crystal, symmetry, functional, result
HfOs2, P6_3/mmc, r2SCAN meta-GGA, EFG tensor eigenvalue V_zz for Hf 0.23 ×10²¹ V/m²; Hf NQCC (absolute value) 18.5 MHz; Hf NQR frequency ν_NQR (highest line) 3.96 MHz
IrAsP, P21/c, r2SCAN meta-GGA, EFG tensor eigenvalue V_zz for Ir 18.2 ×10²¹ V/m²; iridium electric field gradient (EFG) asymmetry parameter 0.71; Ir NQCC (absolute value) 359 MHz; Ir NQR frequency ν_NQR (highest line) 194 MHz
Pr5Ir4Sn10, P4/mbm, r2SCAN meta-GGA, EFG tensor eigenvalue V_zz for Ir 8.49 ×10²¹ V/m²; iridium electric field gradient (EFG) asymmetry parameter 0.71; Ir NQCC (absolute value) 168 MHz; Ir NQR frequency ν_NQR (highest line) 90.5 MHz
Ba2PdIr3O12, R-3m, r2SCAN meta-GGA, EFG tensor eigenvalue V_zz for Ir -27.7 ×10²¹ V/m²; iridium electric field gradient (EFG) asymmetry parameter 0.61
Y3Au4Sn2Si2, Immm, r2SCAN meta-GGA, EFG tensor eigenvalue V_zz for Au -10.2 ×10²¹ V/m²; gold electric field gradient (EFG) asymmetry parameter 0.05; Au NQCC (absolute value) 135 MHz; Au NQR frequency ν_NQR (highest line) 67.3 MHz
SrIr2GeSi, I4mm, r2SCAN meta-GGA, EFG tensor eigenvalue V_zz for Ir -5.07 ×10²¹ V/m²; iridium electric field gradient (EFG) asymmetry parameter 0.46
SmPtSn, Pnma, r2SCAN meta-GGA, EFG tensor eigenvalue V_zz for Pt 9.83 ×10²¹ V/m²; platinum electric field gradient (EFG) asymmetry parameter 0.56
CaIrF6, C2/m, r²SCAN+rVV10, EFG tensor eigenvalue V_zz for Ir -40.3 ×10²¹ V/m²; iridium electric field gradient (EFG) asymmetry parameter 0.30
C11H20AuClN4O, P-1, r²SCAN+rVV10, EFG tensor eigenvalue V_zz for Au -100 ×10²¹ V/m²; gold electric field gradient (EFG) asymmetry parameter 0.12; Au NQCC (absolute value) 1324 MHz; Au NQR frequency ν_NQR (highest line) 664 MHz
Y4Al, I4/m, r2SCAN meta-GGA, EFG tensor eigenvalue V_zz for Y 0.91 ×10²¹ V/m²; yttrium electric field gradient (EFG) asymmetry parameter 0.79; EFG tensor eigenvalue V_zz for Al 0.44 ×10²¹ V/m²; Al NQCC (absolute value) 1.56 MHz; Al NQR frequency ν_NQR (highest line) 0.467 MHz
SrY2IrO6, P21/c, r2SCAN meta-GGA, EFG tensor eigenvalue V_zz for Ir -32.5 ×10²¹ V/m²; iridium electric field gradient (EFG) asymmetry parameter 0.67; Ir NQCC (absolute value) 642 MHz; Ir NQR frequency ν_NQR (highest line) 344 MHz
NaOsO2F2, P2_1/c, r2SCAN meta-GGA, EFG tensor eigenvalue V_zz for Os -22.0 ×10²¹ V/m²; osmium electric field gradient (EFG) asymmetry parameter 0.27
Li4ScOsO6, C2, r2SCAN meta-GGA, EFG tensor eigenvalue V_zz for Os -1.76 ×10²¹ V/m²; osmium electric field gradient (EFG) asymmetry parameter 0.47
La6Ir2TeSe3, C2/m, r²SCAN+rVV10, EFG tensor eigenvalue V_zz for Ir 19.7 ×10²¹ V/m²; iridium electric field gradient (EFG) asymmetry parameter 0.71; Ir NQCC (absolute value) 389 MHz; Ir NQR frequency ν_NQR (highest line) 210 MHz
La4RhSn, P2_1/m, r2SCAN meta-GGA, EFG tensor eigenvalue V_zz for Rh 9.10 ×10²¹ V/m²; rhodium electric field gradient (EFG) asymmetry parameter 0.42; EFG tensor eigenvalue V_zz for Sn -7.97 ×10²¹ V/m²; tin electric field gradient (EFG) asymmetry parameter 0.71
Ca2PtGa3, P6_3/mmc, r2SCAN meta-GGA, EFG tensor eigenvalue V_zz for Pt -0.65 ×10²¹ V/m²; platinum electric field gradient (EFG) asymmetry parameter 0.00
Sr2Ir2In, Immm, r2SCAN meta-GGA, EFG tensor eigenvalue V_zz for Ir -14.3 ×10²¹ V/m²; iridium electric field gradient (EFG) asymmetry parameter 0.67
Ti2OsPtSb2, I-42d, r2SCAN meta-GGA, EFG tensor eigenvalue V_zz for Os 1.36 ×10²¹ V/m²; osmium electric field gradient (EFG) asymmetry parameter 0.00
EuOs4B4, P42/n, r2SCAN meta-GGA, EFG tensor eigenvalue V_zz for Os 21.0 ×10²¹ V/m²; osmium electric field gradient (EFG) asymmetry parameter 0.62
IrPt2Ag, R-3m, r2SCAN meta-GGA, EFG tensor eigenvalue V_zz for Ir 2.79 ×10²¹ V/m²; iridium electric field gradient (EFG) asymmetry parameter 0.00; Ir NQCC (absolute value) 55.0 MHz; Ir NQR frequency ν_NQR (highest line) 27.5 MHz; EFG tensor eigenvalue V_zz for Pt -4.04 ×10²¹ V/m²; platinum electric field gradient (EFG) asymmetry parameter 0.00
NbRh4Pt4, I4/mmm, r2SCAN meta-GGA, EFG tensor eigenvalue V_zz for Rh -0.78 ×10²¹ V/m²
EuIrAl4Si2, P4/mmm, r2SCAN meta-GGA, EFG tensor eigenvalue V_zz for Ir -0.33 ×10²¹ V/m²; iridium electric field gradient (EFG) asymmetry parameter 0.00
Sc3Ir3Ge2B, P-62m, r2SCAN meta-GGA, EFG tensor eigenvalue V_zz for B -0.17 ×10²¹ V/m²; B NQCC (absolute value) 0.164 MHz; B NQR frequency ν_NQR (highest line) 0.082 MHz
Ta2RhAu, P4mm, r2SCAN meta-GGA, EFG tensor eigenvalue V_zz for Au -11.0 ×10²¹ V/m²; gold electric field gradient (EFG) asymmetry parameter 0.00; Au NQCC (absolute value) 145 MHz; Au NQR frequency ν_NQR (highest line) 72.7 MHz
La5AgBi3, P6_3/mcm, r²SCAN+rVV10, EFG tensor eigenvalue V_zz for Ag -5.70 ×10²¹ V/m²; silver electric field gradient (EFG) asymmetry parameter 0.00; EFG tensor eigenvalue V_zz for Bi -5.28 ×10²¹ V/m²; bismuth electric field gradient (EFG) asymmetry parameter 0.88; Bi NQCC (absolute value) 53.8 MHz; Bi NQR frequency ν_NQR (highest line) 8.38 MHz
SrIr2GeAs, I4mm, r2SCAN meta-GGA, EFG tensor eigenvalue V_zz for Ir 5.92 ×10²¹ V/m²; iridium electric field gradient (EFG) asymmetry parameter 0.26
CrIrF6, R-3, r²SCAN+U, EFG tensor eigenvalue V_zz for Ir -1.46 ×10²¹ V/m²; iridium electric field gradient (EFG) asymmetry parameter 0.00
Ni2PdPtGe2, P4mm, r2SCAN meta-GGA, EFG tensor eigenvalue V_zz for Pt -13.0 ×10²¹ V/m²; platinum electric field gradient (EFG) asymmetry parameter 0.00
La2Rh3PtSi4, P-4m2, r2SCAN meta-GGA, EFG tensor eigenvalue V_zz for Pt -1.65 ×10²¹ V/m²; platinum electric field gradient (EFG) asymmetry parameter 0.00
Fe3Pd4Pt, Pmma, r2SCAN meta-GGA, EFG tensor eigenvalue V_zz for Pt -7.76 ×10²¹ V/m²; platinum electric field gradient (EFG) asymmetry parameter 0.12
LaNiAu, C2/m, r2SCAN meta-GGA, EFG tensor eigenvalue V_zz for Au 30.7 ×10²¹ V/m²; gold electric field gradient (EFG) asymmetry parameter 0.93; Au NQCC (absolute value) 405 MHz; Au NQR frequency ν_NQR (highest line) 230 MHz
MnPtAu6, C2/m, r2SCAN meta-GGA, EFG tensor eigenvalue V_zz for Pt -2.10 ×10²¹ V/m²; platinum electric field gradient (EFG) asymmetry parameter 0.49